Computed values

Task: estimate the a mean-field microkinetic model on rev-vdW-DF2 (worse than guessing on published processes) result for thermal Ir ALD (CpIr(COD) + H2O) on Ir(211) (doses: 10 Pa for 2 s then 100 Pa for 10 s, with 5 s purges, cod: 1,5-cyclooctadiene) (remark: this model missed its lab check; every site acts as a step edge in the model; the model has no sink for the precursor's carbon, so any that stays limits growth; self-limited growth).
Answer: net Ir deposition per ALD cycle at 300 °C 1.6 atoms/nm² and net Ir deposition per ALD cycle at 400 °C 1.6 atoms/nm²

Q: What does r2SCAN meta-GGA give for W at the Ga position in corundum-type Ga2O3?
A: The d_min(W–O), q = 0 is 2.08 Å and the tungsten displacement from the lattice site in the 0 charge state is 0.06 Å.

Q: What does rev-vdW-DF2 give for the reaction Si2H6* → 2 SiH3* on Si-terminated NbSi2(10-12) (remark: it probably has a faster way to split; the saddle is mainly another motion than the bond's breaking)?
A: The breaking Si–Si bond length in the transition state is 2.45 Å, the transition-state imaginary-mode wavenumber with immobile slab atoms, sign dropped is 88 cm⁻¹, the Bader charge on the adsorbate in the transition state (net) is -0.52 e and the ZPE(TS) − ZPE(reactant state) is -0.03 eV.

Q: What does HSE06 hybrid DFT give for polar orthorhombic (Pca21) ZrO2 with Sc on 6.25% of the cation sites and compensating vacancies on 1.56% of the O sites (stress-free, one quasi-random Zr30Sc2O63 cell) (remark: not checked against measurements)?
A: The cell parameter a is 5.258 Å, the unit-cell parameter b is 5.057 Å and the cell parameter c is 5.093 Å.

Task: estimate the r²SCAN+rVV10 result for isolated Ag atom on defective free-standing ML 1T-SnS2 (one V_S, upper S sublayer) (where it lands from below) (remark: this method missed its lab check).
Answer: z coordinate relative to the sheet's mid-plane -2.48 Å

Task: estimate the ωB97X-D3(BJ) result for gaseous Sn(allyl)Cl3 (name: (allyl)trichlorotin).
Answer: zero-point energy EZP 2.031 eV

Q: What does ωB97M-V with measured sublimation enthalpies and rev-vdW-DF2's formation energy of the solid give for the reaction 11 Al(C2H5)3(g) + [RuCl4]2(g) → Ru2Al3(s) + 8 Al(C2H5)2Cl(g) + 17/2 C2H4(g) + 17/2 C2H6(g) (remark: this method missed its lab check)?
A: The ΔrH(298 K) is -16.72 eV.

Q: What does PBE0-D3(BJ) give for the gas-phase reaction Zr(NHMe)4 → Zr(NHMe)3 + NHMe (remark: not checked against measurements)?
A: The bond strength as the dissociation enthalpy at T = 298 K is 364.4 kJ/mol and the reaction entropy at 298 K and 1 bar is 172 J/(mol K).

Task: estimate the LAK on r²SCAN geometries result for an In atom (neighbours O at 2.06, 2.09 and 2.09 Å; nearest metal Zn at 3.05 Å; 1.82 Å from the defect) with the most spin in its sphere at an O vacancy (charge +1; the missing O was bonded to 1 In, 1 Ga and 2 Zn; nearest metals In at 1.8 Å, Zn at 2.4 Å, Zn at 2.4 Å, Ga at 2.7 Å and Zn at 3.4 Å) in amorphous multicomponent oxide with In, Ga and Zn cations in a mole ratio of 1:1:2 (remark: not checked against measurements; a learned potential made the glass; the isotropic part lacks core polarization; this form is never the stable one in HSE06).
Answer: isotropic hyperfine constant A_iso of ¹¹⁵In 4709 MHz, A_min(¹¹⁵In) (hyperfine principal value of smallest magnitude) 4596 MHz, second-strongest principal hyperfine coupling to the indium-115 nucleus 4598 MHz and ¹¹⁵In A-tensor principal value (largest by absolute value) 4934 MHz

Q: What does r²SCAN on r²SCAN+rVV10 geometries give for the adsorbed product of the step N-Zr(NMe2)3* + NH3 → N-Zr(NH2)(NMe2)2* + HNMe2 (earlier: Zr(NMe2)4 binds at N-H and loses NMe2 as HNMe2) on β-Si3N4(0001) surface with 6.0 NH2 and 6.0 NH groups per nm² (coverage 0.67 per nm²) (remark: the product may have lower forms)?
A: The vacuum-level shift upon adsorption (vs. the adsorbate-free surface) is 0.57 eV.

Task: estimate the rev-vdW-DF2 result for Al(CH3)2* on Al/Ni-terminated NiAl(110) precovered with 6.4 CH/nm² (0.94 nm² cell) (remark: the layer has a lower arrangement that the search missed).
Answer: net atoms-in-molecules (AIM) charge of the adsorbate 0.63 e, adsorption-induced work function change 0.08 eV and top harmonic vibrational frequency of the adsorbed species 2999 cm⁻¹

Task: estimate the DFT-LDA result for perovskite (SrTiO3)_8 containing 4 substitutional Ca at Sr positions (one quasi-random cell, (001) film at -1% biaxial strain, space group Pm, pseudocubic axes a ≤ b) (remark: the same calculation in r2SCAN+rVV10 missed its lab check; the perovskite cell's tilts and polarity may come from its cation order; for one orientation of the dopants; the cell is polar, so this may be a frozen ferroelectric's response; r2SCAN+rVV10 missed a lab check of how strain shifts anatase's soft mode; omits the quantum motion that keeps real SrTiO3 non-polar).
Answer: soft-mode frequency along the a axis 96 cm⁻¹, soft-mode frequency along the b axis 88 cm⁻¹, soft-mode frequency (E ∥ c) 114 cm⁻¹, soft-mode fraction of the ionic dielectric tensor component ε_ion,aa 0.23, proportion of the ionic dielectric response along b arising from the soft phonon 0.33 and ratio of the soft-mode dielectric strength to the ionic permittivity along c 0.23

Q: What does harmonic transition-state theory on RPBE//rev-vdW-DF2 give for the reaction AlHCl* → AlH* + Cl* on Co(0001) (remark: the saddle is mainly another motion than the bond's breaking)?
A: The log10 of the forward rate constant in s⁻¹ at 200 °C is 11.9, the log10 of the forward rate constant in s⁻¹ at 300 °C is 12.0, the log10 of the forward rate constant in s⁻¹ at 400 °C is 12.0 and the lg(k_rev/s⁻¹) at 300 °C, site-normalised, unit coverages is 11.1.

Q: What does PBE0-D3(BJ)/SMD//B3LYP-D4 give for H3PO4-mediated Si–N bond cleavage in the Si(NHSiH3)2(NH2)-NHSiH3 cluster model of SiN_x in water (3 further explicit waters, etchant at 1 mol/L, associative path) (remark: this method missed its lab check)?
A: The G(reactant complex) − G(separated reactants) at 25 °C is -20.6 kJ/mol, the G_rel of the 1st TS (forming Si–O bond, 25 °C, zero at separated reactants) is 17.7 kJ/mol, the Gibbs free energy of the first intermediate (adduct) relative to the separated reactants at 25 °C is -22.5 kJ/mol, the G(TS2) − G(separated reactants) for H transfer at 25 °C is -25.2 kJ/mol, the G_rel of intermediate 2 (adduct, 25 °C, reference: reactants at infinite separation) is -22.3 kJ/mol and the ΔG(separated reactants → Si-N cleavage TS3) at 25 °C is -8.4 kJ/mol.

Q: What does LAK + Landauer transport give for the Σ29 (730)[001] symmetric tilt grain boundary in fcc Cu (remark: the same calculation in r2SCAN missed its lab check)?
A: The ASR (area-specific resistance) is 0.154 fΩ m², the mean electron reflection probability is 15.0 % and the Landauer conductance per unit area is 0.9768 ×10¹⁵ S/m².

Q: What does r2SCAN meta-GGA give for a free-standing [100] nanowire (d = 1.2 nm) of TaP (I4_1md, no. 109) (24 atoms per repeat, as Ta12P12, 300 K, current along the wire) (remark: not checked against measurements; magnetic here, unlike the bulk, perhaps spuriously; functionals differ widely on its moments; not relaxed again in its lowest spin state; another spin state competes; the k-mesh may miscount a channel)?
A: The G_ball is 4.60 G₀, the conductance per unit cross-section in the ballistic limit is 0.314 ×10¹⁵ S/m², the specific ballistic conductance (G/A) divided by its bulk value is 6.14, the conductivity ratio σ/σ_bulk assuming equal, constant relaxation times is 3.36 and the majority-spin ballistic conductance fraction G_maj/(G_maj + G_min) is 49 %.